Calculated properties

Compound & Symmetry & System & experimental value & Method & Remark & Result \\
\hline
gray selenium & - & - & band gap 1.8 eV (298 K) & r2SCAN+rVV10 & - & calculated band gap 1.0 eV \\
Mo$_{2}$Ti$_{3}$N$_{5}$ & #139 & - & - & MACE-MPA-0 (machine-learned potential) & - & formation energy -1.2 eV/atom \\
fluorite-type PtSn$_{2}$ & #225 & - & a = 6.426 Å (fluorite or antifluorite type) & GGA-PBEsol & - & density 10.67 g/cm³; mean distance to the nearest neighbour 2.796 Å; lattice constant a 6.457 Å; mean distance from the Sn site to its 4 nearest neighbours 2.796 Å \\
Hf$_{3}$TiSSe$_{7}$ & - & 2D sheet & - & GGA-PBE & doubtful: it includes the strain energy of another functional's geometry & formation energy -1.3 eV/atom \\
Ba3Sn2As4 & P21/c & +3.6% uniaxial strain along [001], other dimensions held & - & DFT-LDA & - & mean distance to the nearest neighbour 2.840 Å; shortest distance from Sn to its first shell of neighbours 2.592 Å; longest distance from Sn to its first shell of neighbours 2.810 Å \\
Sc$_{2}$AlN$_{3}$ & #164 & +1.6% [0001] uniaxial strain & - & r2SCAN meta-GGA & - & calculated band gap 0.8 eV \\
MoReS$_{2}$Se$_{2}$ & #187 & biaxially strained by -1% in the (0001) plane & - & PBE+D3(BJ) & - & density of states within about 0.2 eV of the Fermi level 0.339 states/eV per atom; energy relative to the unstrained cell 2.051 meV/atom; mean in-plane stress, positive in tension -1.958 GPa \\
ZnInAlO4 & Imma & -1.5% uniaxial strain along [010] & - & GGA-PBEsol & doubtful & hole mass (harmonic mean over directions) 1.359 m_e \\